Simulation summary

Calculations on a sheet of Bi2Sb2Se3Te3 in Pm (2 layers) with PBE+D3(BJ) (remark: doubtful) yield an ionization energy of 5.0 eV.
Calculations on a (100)-oriented surface of AlCu$_{3}$In$_{2}$O$_{6}$ in C2/m (21.1-Å-thick slab) with DFT (PBEsol) yield an ionization energy of 5.7 eV.
With DFT (PBEsol), we obtain for a (10$\bar{1}$0)-oriented surface of hexagonal cadmium(II) telluride (4.0-Å-thick slab) an ionization energy of 5.3 eV. When CdTe (F-43m) is measured, the ionisation energy is 5.8 eV.
Calculations on an ultrathin sheet of CdI2-type hafnium(IV) selenide (4-layer slab) with LAK yield an ionization energy of 5.8 eV.
Calculations on the (10-10) surface of wurtzite AlN in P63mc (8.1 Å film) with HSE06@PBE yield an ionization energy of 6.5 eV. When AlN (P63mc) is measured, the ionisation energy is 9.5 eV (air-exposed epitaxial film, unchanged after sputter and anneal, synchrotron ARUPS).
Calculations on a (0001)-oriented surface of beta-germanium(IV) nitride in P6$_{3}$/m (7.7-Å-thick slab) with PBE+D3 yield an ionization energy of 5.9 eV.
With r2SCAN meta-GGA, we obtain for the (11-20) surface of Cd2AsCl in R3m (4.4 Å film) an ionization energy of 5.8 eV.
Calculations on a (11$\bar{2}$0)-oriented surface of AlInN$_{2}$ in R3m (4.9-Å-thick slab) with HSE06@PBE yield an ionization energy of 5.8 eV.
Calculations on the (11-20) surface of Cd5S3Se2 in R3m (6.3 Å film) with SCAN yield an ionization energy of 6.0 eV.
Calculations on the (110) surface of BeZnO2 in I-42d (7.6 Å film) with DFT-LDA yield an ionization energy of 6.7 eV.
With DFT (PBEsol), we obtain for a (110)-oriented surface of chromium(III) tantalate in I4$_{1}$md (4.7-Å-thick slab) an ionization energy of 5.8 eV.
Calculations on a (11$\bar{2}$0)-oriented surface of CdHgS$_{4}$Zn$_{2}$ in P3m1 (3.9-Å-thick slab) with DFT (PBEsol) yield an ionization energy of 6.1 eV.
With PBE+D3(BJ), we obtain for a (11$\bar{2}$0)-oriented surface of CSi$_{3}$ in P3m1 (3.4-Å-thick slab) an ionization energy of 4.6 eV.
Calculations on the (11-20) surface of GaAlSb2 in P3m1 (4.4 Å film) with DFT (PBEsol) yield an ionization energy of 5.3 eV.
With DFT (PBEsol), we obtain for a (001)-cut slab of table salt (thickness ≈ 14 Å) an ionization energy of 6.7 eV.
Calculations on a (100)-oriented surface of O$_{4}$SiSn in Pmn2$_{1}$ (7.4-Å-thick slab) with DFT-LDA yield an ionization energy of 6.7 eV.
With PBEsol+D3, we obtain for an ultrathin sheet of ε-gallium(II) telluride in P$\bar{6}$m2 (3-layer slab) an ionization energy of 4.6 eV. Measurements on GaTe (C2/m) find an ionisation energy of 4.95 eV.
With HSE06@PBE, we obtain for an ultrathin sheet of Hf$_{3}$SSe$_{5}$ an ionization energy of 6.9 eV.
Calculations on the (11-20) surface of In3GaAlAs5 in R3m (8.4 Å film) with DFT (PBE) yield an ionization energy of 4.9 eV.
With PBE0@PBE, we obtain for a (100)-oriented surface of In$_{2}$STe in Pmn2$_{1}$ (8.4-Å-thick slab) an ionization energy of 6.1 eV.
With DFT (PBE), we obtain for a (11$\bar{2}$0)-oriented surface of As$_{4}$In$_{5}$P in R3m (4.3-Å-thick slab) an ionization energy of 5.0 eV.
Calculations on a sheet of Sb2Se3 with r2SCAN meta-GGA yield an ionization energy of 5.4 eV.
With DFT (PBEsol), we obtain for an ultrathin sheet of Hf$_{2}$S$_{4}$Se$_{2}$Zr an ionization energy of 5.9 eV.
With HSE06@PBE, we obtain for an ultrathin sheet of HSi$_{3}$ an ionization energy of 4.9 eV.